Simulation summary

PBEsol on r²SCAN geometries predicts that Hf on Ta's site in Ta2C (P-3m1) (rich limits set by the pure elements or spontaneous vacancies, ignoring other compounds) (remark: not checked against measurements) has a Hf impurity formation energy in the Ta-rich limit, referenced to bulk Hf of 0.05 eV and a Hf impurity formation energy in the C-rich limit, referenced to bulk Hf of -0.95 eV.
RPBE ΔSCF on r²SCAN+rVV10 geometries gives a C atom (in C9H24N3Zr; bonded to 3 H and N; one of 3 alike) of the adsorbed product of the step Zr(NEtMe)4 → Zr(NEtMe)3* + NEtMe* on bare TiN(100) surface (θ = 0.86 nm⁻²) (remark: not checked against measurements; the product may have lower forms; the hole is probably overscreened in this small cell) a core-level C 1s binding-energy shift (relative to C bonded to 3 H and N in gaseous Zr(NEtMe)4, a mean over 4 such atoms, after adding the adsorbate-free surface's work function) of -1.47 eV.
LC-ωPBE-D3(BJ)/SMD//B3LYP-D4 gives Si–N bond cleavage by aqueous OH⁻ in the silicon nitride cluster model Si(OH)3-NHSiH3 (etchant at 1 mol/L, no additional explicit waters, associative path) (remark: this method missed its lab check; with so few waters the separated reactants lie too high, so the etchant seems too reactive) a ΔG(separated reactants → reactant complex) at 25 °C of -48.7 kJ mol⁻¹, a ΔG‡(TS1) vs. separated reactants (Si–O formation, 25 °C) of 10.4 kJ mol⁻¹, a G(adduct intermediate) − G(separated reactants) at 25 °C of -32.0 kJ mol⁻¹, a Gibbs free energy of TS2 (Si–N bond cleavage with H transfer) relative to the separated reactants at 25 °C of 29.7 kJ mol⁻¹ and a ΔG of the product complex vs. separated reactants (25 °C) of -56.8 kJ mol⁻¹.
all-electron r²SCAN ΔSCF on r²SCAN+rVV10 geometries predicts that a C atom (bonded to H and 2 C; C-C 1.34 to 1.46 Å; one of 2 alike) of gaseous 1,3-cyclohexadiene (chd) (isolated molecule) has a C 1s binding energy shift relative to C bonded to 4 H in gas-phase CH4 of -0.65 eV.